Calculated properties

CdClF (P4/nmm, No. 129) | G0W0@r2SCAN | calculated G0W0 quasiparticle gap used in the ionisation rate calculation: 4.69 eV | G0W0 onset of fast hole-initiated impact ionisation: 13.6 eV | G0W0 electron lifetime at 15 eV above the CBM: 1.54 fs